Simulation summary

amorphous In-Ga-Zn oxide (In:Ga:Zn = 4:1:1), In atom (bonded to 5 O; 3.64 Å from the defect) at an O vacancy holding one H (charge -1; as H on metal; the missing O was bonded to 3 In and 1 Zn; nearest metals Zn at 1.6 Å, In at 2.1 Å, In at 2.2 Å, In at 3.6 Å and In at 3.7 Å)
functional: r²SCAN
remark: not checked against measurements; a learned potential made the glass; it may ionize in a larger cell; metals trap two of the electrons, and in HSE06 such forms are almost never as stable as charge +1; includes a lasting rearrangement of the glass; without the cell's charged background, about 0.2 eV higher per unit of positive charge; with the core hole its sign may differ
initial-state In 1s binding energy relative to the average for indium in the defect-free film: -0.49 eV
In 1s BE shift (initial state only, same atom, defective minus pristine): -0.09 eV

amorphous InGaZnO4 (cooled at 3 K/ps), In atom (bonded to 6 O; 3.97 Å from the defect) at an O vacancy (charge 0; the missing O was bonded to 1 In, 1 Ga and 2 Zn; nearest metals Ga at 1.5 Å, Zn at 1.5 Å, In at 2.2 Å, Zn at 2.5 Å and Zn at 3.6 Å)
functional: r²SCAN
remark: not checked against measurements; a learned potential made the glass; with the core hole its sign may differ
initial-state In 1s binding energy relative to the average for indium in the defect-free film: 0.35 eV
In 1s BE shift (initial state only, same atom, defective minus pristine): 0.21 eV

amorphous InGaZnO_x (In/Ga/Zn molar ratio 1/1/2), In atom (with a share of the trapped electrons; neighbours O at 2.13, 2.16, 2.22 and 2.28 Å; nearest metal In at 2.94 Å; 2.8 Å from the defect) at interstitial H (charge -1; as a hydroxyl; nearest metals Zn at 2.3 Å, In at 2.5 Å, In at 2.8 Å, Zn at 2.8 Å and Ga at 3.1 Å)
functional: r²SCAN
remark: not checked against measurements; a learned potential made the glass; it may ionize in a larger cell; metals trap two of the electrons, and in HSE06 such forms are almost never as stable as charge +1; includes a lasting rearrangement of the glass; without the cell's charged background, about 0.2 eV higher per unit of positive charge; with the core hole its sign may differ
initial-state In 1s binding energy relative to the average for indium in the defect-free film: 0.09 eV
In 1s BE shift (initial state only, same atom, defective minus pristine): 0.21 eV

amorphous In-Zn-O with In:Zn = 1:3, In atom (bonded to 6 O; 3.55 Å from the defect) at an O vacancy holding one H (charge +1; as H on metal; the missing O was bonded to 1 In and 3 Zn; nearest metals Zn at 1.9 Å, Zn at 1.9 Å, Zn at 2.5 Å, In at 2.7 Å and In at 3.3 Å)
functional: r²SCAN
remark: not checked against measurements; a learned potential made the glass; the structure isn't a minimum in HSE06; without the cell's charged background, about 0.2 eV higher per unit of positive charge; with the core hole its sign may differ
initial-state In 1s binding energy relative to the average for indium in the defect-free film: -0.05 eV
In 1s BE shift (initial state only, same atom, defective minus pristine): 0.08 eV

amorphous InGaZnO_x (In/Ga/Zn molar ratio 3/1/2), In atom (bonded to 5 O and 1 H; to 5 O without the defect; 1.90 Å from the defect) at an O vacancy holding two H (charge 0; as two H on metals; the missing O was bonded to 1 In, 1 Ga and 2 Zn; nearest metals Zn at 1.9 Å, Ga at 1.9 Å, Zn at 2.2 Å, In at 2.8 Å and Ga at 3.4 Å)
functional: r²SCAN
remark: not checked against measurements; a learned potential made the glass; with the core hole its sign may differ
initial-state In 1s binding energy relative to the average for indium in the defect-free film: -0.21 eV
In 1s BE shift (initial state only, same atom, defective minus pristine): -0.99 eV

amorphous InGaZnO_x (In/Ga/Zn molar ratio 1/2/1), In atom (with a share of the trapped electrons; neighbours O at 2.15, 2.15 and 2.15 Å; nearest metal Ga at 2.67 Å; 2.5 Å from the defect) at interstitial H (charge -1; as a hydroxyl; nearest metals Ga at 2.4 Å, In at 2.5 Å, Ga at 3.0 Å, In at 3.3 Å and Ga at 3.3 Å)
functional: r²SCAN
remark: not checked against measurements; a learned potential made the glass; metals trap two of the electrons, and in HSE06 such forms are almost never as stable as charge +1; includes a lasting rearrangement of the glass; without the cell's charged background, about 0.2 eV higher per unit of positive charge; with the core hole its sign may differ
initial-state In 1s binding energy relative to the average for indium in the defect-free film: 0.33 eV
In 1s BE shift (initial state only, same atom, defective minus pristine): -0.02 eV

amorphous InGaZnO_x (In/Ga/Zn molar ratio 5/1/3), In atom (bonded to 5 O; 3.15 Å from the defect) at interstitial H (charge -1; as H on metal; nearest metals Zn at 1.7 Å, In at 1.7 Å, Zn at 2.5 Å, In at 3.1 Å and In at 3.3 Å)
functional: r²SCAN
remark: not checked against measurements; a learned potential made the glass; usually not the lowest form at this charge; without the cell's charged background, about 0.2 eV higher per unit of positive charge; with the core hole its sign may differ
initial-state In 1s binding energy relative to the average for indium in the defect-free film: -0.24 eV
In 1s BE shift (initial state only, same atom, defective minus pristine): 0.03 eV

amorphous In-Zn-O with In:Zn = 5:1, In atom (bonded to 5 O and 1 H; to 5 O without the defect; 2.10 Å from the defect) at interstitial H (charge -1; as H on metal; nearest metals In at 1.9 Å, In at 1.9 Å, In at 2.1 Å, In at 3.0 Å and In at 3.2 Å)
functional: r²SCAN
remark: not checked against measurements; a learned potential made the glass; usually not the lowest form at this charge; without the cell's charged background, about 0.2 eV higher per unit of positive charge; with the core hole its sign may differ
initial-state In 1s binding energy relative to the average for indium in the defect-free film: 0.23 eV
In 1s BE shift (initial state only, same atom, defective minus pristine): 0.21 eV

amorphous In-Ga-O with In:Ga = 1:1, In atom (bonded to 6 O; 3.74 Å from the defect) at an O vacancy holding two H (charge 0; as two H on metals; the missing O was bonded to 1 In and 2 Ga; nearest metals Ga at 1.9 Å, Ga at 2.0 Å, In at 2.2 Å, In at 3.2 Å and Ga at 3.2 Å)
functional: r²SCAN
remark: not checked against measurements; a learned potential made the glass; with the core hole its sign may differ
initial-state In 1s binding energy relative to the average for indium in the defect-free film: 0.17 eV
In 1s BE shift (initial state only, same atom, defective minus pristine): -0.09 eV

amorphous InGaZnO_x (In/Ga/Zn molar ratio 1/1/4), In atom (bonded to 5 O; 3.19 Å from the defect) at an O vacancy holding two H (charge +2; as one H on metal and a hydroxyl; the missing O was bonded to 1 Ga and 2 Zn; nearest metals Ga at 1.8 Å, Zn at 1.9 Å, Zn at 2.9 Å, Ga at 3.3 Å and Zn at 3.4 Å)
functional: r²SCAN
remark: not checked against measurements; a learned potential made the glass; without the cell's charged background, about 0.2 eV higher per unit of positive charge; with the core hole its sign may differ
initial-state In 1s binding energy relative to the average for indium in the defect-free film: 0.21 eV
In 1s BE shift (initial state only, same atom, defective minus pristine): 0.22 eV

amorphous InGaZnO_x (In/Ga/Zn molar ratio 2/1/2), In atom (bonded to 6 O; 2.62 Å from the defect) at an O vacancy holding one H (charge +1; as H on metal; the missing O was bonded to 2 In and 2 Zn; nearest metals Zn at 1.8 Å, Zn at 1.9 Å, In at 2.2 Å, In at 2.6 Å and Ga at 3.4 Å)
functional: r²SCAN
remark: not checked against measurements; a learned potential made the glass; without the cell's charged background, about 0.2 eV higher per unit of positive charge; with the core hole its sign may differ
initial-state In 1s binding energy relative to the average for indium in the defect-free film: 0.26 eV
In 1s BE shift (initial state only, same atom, defective minus pristine): 0.26 eV

amorphous InGaZnO_x (In/Ga/Zn molar ratio 2/1/1), In atom (bonded to 5 O; 3.66 Å from the defect) at interstitial H (charge +1; as a hydroxyl; nearest metals Zn at 2.6 Å, In at 2.6 Å, In at 2.6 Å, Zn at 3.0 Å and Ga at 3.0 Å)
functional: r²SCAN
remark: not checked against measurements; a learned potential made the glass; without the cell's charged background, about 0.2 eV higher per unit of positive charge; with the core hole its sign may differ
initial-state In 1s binding energy relative to the average for indium in the defect-free film: -0.30 eV
In 1s BE shift (initial state only, same atom, defective minus pristine): 0.06 eV

non-crystalline In2O3, In atom (neighbours O at 2.21, 2.23, 2.26, 2.27 and 2.32 Å; H at 1.86 Å; nearest metal In at 3.32 Å; 1.86 Å from the defect) at an O vacancy holding one H (charge +1; as H on metal; the missing O was bonded to 3 In; nearest metals In at 2.3 Å, In at 2.7 Å, In at 2.8 Å, In at 2.8 Å and In at 3.6 Å)
functional: r²SCAN
remark: not checked against measurements; a learned potential made the glass; without the cell's charged background, about 0.2 eV higher per unit of positive charge; with the core hole its sign may differ
initial-state In 1s binding energy relative to the average for indium in the defect-free film: 0.33 eV
In 1s BE shift (initial state only, same atom, defective minus pristine): 0.12 eV

amorphous In-Zn-O with In:Zn = 1:1, In atom (bonded to 6 O; 3.81 Å from the defect) at interstitial H (charge -1; as a hydroxyl; nearest metals In at 2.6 Å, In at 2.6 Å, Zn at 2.7 Å, In at 2.7 Å and In at 2.9 Å)
functional: r²SCAN
remark: not checked against measurements; a learned potential made the glass; it may ionize in a larger cell; metals trap two of the electrons, and in HSE06 such forms are almost never as stable as charge +1; without the cell's charged background, about 0.2 eV higher per unit of positive charge; with the core hole its sign may differ
initial-state In 1s binding energy relative to the average for indium in the defect-free film: 0.04 eV
In 1s BE shift (initial state only, same atom, defective minus pristine): -0.06 eV

amorphous InGaZnO_x (In/Ga/Zn molar ratio 2/2/1), In atom (bonded to 5 O; 3.83 Å from the defect) at interstitial H (charge -1; as H on metal; nearest metals In at 1.8 Å, In at 1.9 Å, Ga at 2.7 Å, Ga at 3.2 Å and In at 3.4 Å)
functional: r²SCAN
remark: not checked against measurements; a learned potential made the glass; usually not the lowest form at this charge; without the cell's charged background, about 0.2 eV higher per unit of positive charge; with the core hole its sign may differ
initial-state In 1s binding energy relative to the average for indium in the defect-free film: -0.40 eV
In 1s BE shift (initial state only, same atom, defective minus pristine): -0.06 eV

amorphous InGaZnO_x (In/Ga/Zn molar ratio 5/1/6), In atom (bonded to 5 O; 3.11 Å from the defect) at an O vacancy holding two H (charge 0; as two H on metals; the missing O was bonded to 1 In and 3 Zn; nearest metals Zn at 1.9 Å, Zn at 1.9 Å, In at 2.1 Å, Zn at 2.2 Å and In at 3.6 Å)
functional: r²SCAN
remark: not checked against measurements; a learned potential made the glass; with the core hole its sign may differ
initial-state In 1s binding energy relative to the average for indium in the defect-free film: 0.30 eV
In 1s BE shift (initial state only, same atom, defective minus pristine): 0.09 eV